Computed values

Crystal  System  Theory  Remark  Result
sublimation Ga2(OSiMe3)2H4(s) → Ga2(OSiMe3)2H4(g)  hypothetical C2/c molecular crystal with 2 formula units in the primitive cell, packing taken from the Al analog  rev-vdW-DF2  this method missed its lab check on differences between like compounds; this functional's sublimation energies depend on the pseudopotentials  static sublimation energy (no vibrations) 83.3 kJ/mol; sublimation enthalpy at 298 K (estimated as the static energy minus 2RT) 78.3 kJ/mol; energy to separate the crystal into unrelaxed molecules 94.9 kJ/mol; energy change of a free molecule on relaxing from its shape in the crystal -11.6 kJ/mol
solid Ir(hfac)(C2H4)2  molecular crystal, space group Pnma, 4 formula units per primitive cell, hypothetical packing copied from the Rh analogue  r²SCAN+rVV10//rev-vdW-DF2  the same calculation in rev-vdW-DF2 missed its lab check on differences between like compounds  static sublimation energy (no vibrations) 110.2 kJ/mol; sublimation enthalpy at 298 K (estimated as the static energy minus 2RT) 105.2 kJ/mol
solid Sn(C12H26N2) (C12H26N2 has SMILES CC([N-]C(C)(C)C)C(C)[N-]C(C)(C)C)  molecular crystal, space group P21/c, 8 formula units per primitive cell  r²SCAN+rVV10//rev-vdW-DF2  the same calculation in rev-vdW-DF2 missed its lab check on differences between like compounds  static sublimation energy (no vibrations) 105.0 kJ/mol; sublimation enthalpy at 298 K (estimated as the static energy minus 2RT) 100.0 kJ/mol
solid Ba(C5Me5)2(thf)2  molecular crystal, space group C2/c, Z = 4 in the primitive cell  r²SCAN-D4//rev-vdW-DF2  the same calculation in rev-vdW-DF2 missed its lab check on differences between like compounds  static sublimation energy (no vibrations) 170.3 kJ/mol; sublimation enthalpy at 298 K (estimated as the static energy minus 2RT) 165.4 kJ/mol; D4 dispersion part of the static sublimation energy 97.0 kJ/mol
sublimation Ru2(C5H4Me)2(CO)4(s) → Ru2(C5H4Me)2(CO)4(g)  molecular crystal, space group P21/c, Z = 2 in the primitive cell  PBE0-D4//rev-vdW-DF2  the same calculation in rev-vdW-DF2 missed its lab check on differences between like compounds  static sublimation energy (no vibrations) 121.7 kJ/mol; sublimation enthalpy at 298 K (estimated as the static energy minus 2RT) 116.8 kJ/mol; D4 dispersion part of the static sublimation energy 115.2 kJ/mol
solid Zn(tmeda)(OAc)2  molecular crystal, space group C2/c, 2 formula units per primitive cell  rev-vdW-DF2  this method missed its lab check on differences between like compounds; the molecule's bonding changes as it leaves the crystal; this functional's sublimation energies depend on the pseudopotentials  static sublimation energy (no vibrations) 139.4 kJ/mol; sublimation enthalpy at 298 K (estimated as the static energy minus 2RT) 134.5 kJ/mol; energy to separate the crystal into unrelaxed molecules 153.5 kJ/mol; energy change of a free molecule on relaxing from its shape in the crystal -14.1 kJ/mol
solid In(C9H19N)(C3HF6O)3 (C9H19N has SMILES CC1(C)CCCC(C)(C)N1, C3HF6O has SMILES [O-]C(C(F)(F)F)C(F)(F)F)  molecular crystal, space group P21/c, Z = 4 in the primitive cell  r²SCAN-D4//rev-vdW-DF2  the same calculation in rev-vdW-DF2 missed its lab check on differences between like compounds  static sublimation energy (no vibrations) 131.0 kJ/mol; sublimation enthalpy at 298 K 126.0 kJ/mol; D4 dispersion part of the static sublimation energy 75.2 kJ/mol
sublimation Ga2(C5H9O2)2(Et)4(s) → Ga2(C5H9O2)2(Et)4(g) (C5H9O2 has SMILES [O-]CC1CCCO1)  hypothetical P21/c molecular crystal with 4 formula units in the primitive cell, packing taken from the Al analog  r²SCAN+rVV10//rev-vdW-DF2  the same calculation in rev-vdW-DF2 missed its lab check on differences between like compounds  static sublimation energy (no vibrations) 140.0 kJ/mol; sublimation enthalpy at 298 K (estimated as the static energy minus 2RT) 135.0 kJ/mol
solid Sn(C8H4F13S)4 (C8H4F13S has SMILES FC(F)(F)C(F)(F)C(F)(F)C(F)(F)C(F)(F)C(F)(F)CC[S-])  molecular crystal, space group C2/c, Z = 2 in the primitive cell  r²SCAN+rVV10//rev-vdW-DF2  the same calculation in rev-vdW-DF2 missed its lab check on differences between like compounds  static sublimation energy (no vibrations) 298.6 kJ/mol; sublimation enthalpy at 298 K (estimated as the static energy minus 2RT) 293.6 kJ/mol
solid Hf(C7H7)(C5H4Me) (C7H7 has SMILES C1=CC=C[CH-]C=C1)  hypothetical P21/c molecular crystal with 4 formula units in the primitive cell, packing taken from the Zr analog  r²SCAN+rVV10//rev-vdW-DF2  the same calculation in rev-vdW-DF2 missed its lab check on differences between like compounds  static sublimation energy (no vibrations) 113.0 kJ/mol; sublimation enthalpy at 298 K (estimated as the static energy minus 2RT) 108.0 kJ/mol
solid Ti(C14H24N)(C7H7) (C14H24N has SMILES Cc1c(C(C)(C)C)[n-]c(C(C)(C)C)c1C, C7H7 has SMILES C1=CC=C[CH-]C=C1)  molecular crystal, space group P212121, 4 formula units per primitive cell, hypothetical packing copied from the Zr analogue  r²SCAN+rVV10//rev-vdW-DF2  the same calculation in rev-vdW-DF2 missed its lab check on differences between like compounds  static sublimation energy (no vibrations) 129.4 kJ/mol; sublimation enthalpy at 298 K (estimated as the static energy minus 2RT) 124.4 kJ/mol
solid Ru(C5H4Cl)(C5H5) (C5H4Cl has SMILES Clc1cc[cH-]c1)  molecular crystal, space group P21/c, 8 formula units per primitive cell, hypothetical packing copied from the Fe analogue, an ordered model of a disordered crystal  PBE0-D4//rev-vdW-DF2  the same calculation in rev-vdW-DF2 missed its lab check on differences between like compounds  static sublimation energy (no vibrations) 80.2 kJ/mol; sublimation enthalpy at 298 K (estimated as the static energy minus 2RT) 75.3 kJ/mol; D4 dispersion part of the static sublimation energy 87.7 kJ/mol
the sublimation Zr2(C6H15NSi)2(NMe2)4(s) → Zr2(C6H15NSi)2(NMe2)4(g) (C6H15NSi has SMILES CC(C)(C)[Si](C)(C)[N-2])  molecular crystal, space group P21/c, 2 formula units per primitive cell  PBE0-D4//rev-vdW-DF2  the same calculation in rev-vdW-DF2 missed its lab check on differences between like compounds  static sublimation energy (no vibrations) 124.9 kJ/mol; sublimation enthalpy at 298 K 121.7 kJ/mol; D4 dispersion part of the static sublimation energy 151.4 kJ/mol
solid Hf(C13H21)(Me)3 (C13H21 has SMILES CC(C)(C)c1cc[c-](C(C)(C)C)c1)  molecular crystal, space group P21/c, 4 formula units per primitive cell  rev-vdW-DF2  this method missed its lab check on differences between like compounds; this functional's sublimation energies depend on the pseudopotentials  static sublimation energy (no vibrations) 101.9 kJ/mol; sublimation enthalpy at 298 K (estimated as the static energy minus 2RT) 96.9 kJ/mol; energy to separate the crystal into unrelaxed molecules 107.0 kJ/mol; energy change of a free molecule on relaxing from its shape in the crystal -5.1 kJ/mol
solid Zr(C6H6NO)2(NMe2)2 (C6H6NO has SMILES Cc1cccc([O-])n1)  hypothetical P1̄ molecular crystal with 2 formula units in the primitive cell, packing taken from the Ti analog  r²SCAN+rVV10//rev-vdW-DF2  the same calculation in rev-vdW-DF2 missed its lab check on differences between like compounds  static sublimation energy (no vibrations) 139.9 kJ/mol; sublimation enthalpy at 298 K (estimated as the static energy minus 2RT) 134.9 kJ/mol
solid Ti(hmds)2Cl2  molecular P212121 phase with a 4-formula-unit primitive cell  rev-vdW-DF2  this method missed its lab check on differences between like compounds; this functional's sublimation energies depend on the pseudopotentials  static sublimation energy (no vibrations) 121.5 kJ/mol; sublimation enthalpy at 298 K (estimated as the static energy minus 2RT) 116.5 kJ/mol; energy to separate the crystal into unrelaxed molecules 127.8 kJ/mol; energy change of a free molecule on relaxing from its shape in the crystal -6.3 kJ/mol
solid In(C7H14NOS)3 (C7H14NOS has SMILES CC(C)N(C(=O)[S-])C(C)C)  molecular crystal, space group P-1, 2 formula units per primitive cell  rev-vdW-DF2  this method missed its lab check on differences between like compounds; this functional's sublimation energies depend on the pseudopotentials  static sublimation energy (no vibrations) 194.1 kJ/mol; sublimation enthalpy at 298 K 190.7 kJ/mol; energy to separate the crystal into unrelaxed molecules 208.7 kJ/mol; energy change of a free molecule on relaxing from its shape in the crystal -14.6 kJ/mol
solid Pt(C8H8F6NO2)2 (C8H8F6NO2 has SMILES COCCN=C(C=C([O-])C(F)(F)F)C(F)(F)F)  molecular crystal, space group P-1, 2 formula units per primitive cell, hypothetical packing copied from the Pd analogue, an ordered model of a disordered crystal  r²SCAN+rVV10//rev-vdW-DF2  the same calculation in rev-vdW-DF2 missed its lab check on differences between like compounds  static sublimation energy (no vibrations) 168.9 kJ/mol; sublimation enthalpy at 298 K (estimated as the static energy minus 2RT) 163.9 kJ/mol
Al₂Br₆(s) → Al₂Br₆(g)  molecular crystal, space group P21/c, Z = 2 in the primitive cell  rev-vdW-DF2  this method missed its lab check on differences between like compounds; this functional's sublimation energies depend on the pseudopotentials  static sublimation energy (no vibrations) 97.2 kJ/mol; sublimation enthalpy at 298 K 92.3 kJ/mol; energy to separate the crystal into unrelaxed molecules 97.8 kJ/mol; energy change of a free molecule on relaxing from its shape in the crystal -0.6 kJ/mol
solid Ir(hfac)3  hypothetical P21/c molecular crystal with 4 formula units in the primitive cell, packing taken from the Cr analog  rev-vdW-DF2  this method missed its lab check on differences between like compounds; this functional's sublimation energies depend on the pseudopotentials  static sublimation energy (no vibrations) 121.8 kJ/mol; sublimation enthalpy at 298 K (estimated as the static energy minus 2RT) 116.9 kJ/mol; energy to separate the crystal into unrelaxed molecules 128.5 kJ/mol; energy change of a free molecule on relaxing from its shape in the crystal -6.7 kJ/mol
sublimation 1/2 Ga2(C6H14NO)2(tBu)4(s) → GaC14H32NO(g) (C6H14NO has SMILES CC(C)(C)NCC[O-])  molecular crystal, space group P21/c, Z = 2 in the primitive cell  rev-vdW-DF2  this method missed its lab check on differences between like compounds; this functional's sublimation energies depend on the pseudopotentials  static sublimation energy (no vibrations) 104.8 kJ/mol; sublimation enthalpy at 298 K (estimated as the static energy minus 2RT) 99.8 kJ/mol
solid Zr(C5H15N2Si)3Cl (C5H15N2Si has SMILES CN(C)[N-][Si](C)(C)C)  molecular crystal, space group P21/c, Z = 4 in the primitive cell  rev-vdW-DF2  this method missed its lab check on differences between like compounds; this functional's sublimation energies depend on the pseudopotentials  static sublimation energy (no vibrations) 140.8 kJ/mol; sublimation enthalpy at 298 K (estimated as the static energy minus 2RT) 135.9 kJ/mol; energy to separate the crystal into unrelaxed molecules 149.7 kJ/mol; energy change of a free molecule on relaxing from its shape in the crystal -8.8 kJ/mol
solid C2H4Cl6Ge2 (SMILES [Cl][Ge]([Cl])([Cl])[CH2][CH2][Ge]([Cl])([Cl])[Cl])  hypothetical P21/c molecular crystal with 2 formula units in the primitive cell, packing taken from the Si analog  r²SCAN+rVV10//rev-vdW-DF2  the same calculation in rev-vdW-DF2 missed its lab check on differences between like compounds  static sublimation energy (no vibrations) 93.5 kJ/mol; sublimation enthalpy at 298 K 88.9 kJ/mol
bulk solid Hf(C₅H₅)₂Cl₂  hypothetical P1̄ molecular crystal with 4 formula units in the primitive cell, packing taken from the Zr analog  PBE0-D4//rev-vdW-DF2  the same calculation in rev-vdW-DF2 missed its lab check on differences between like compounds  static sublimation energy (no vibrations) 100.3 kJ/mol; sublimation enthalpy at 298 K 95.1 kJ/mol; D4 dispersion part of the static sublimation energy 88.2 kJ/mol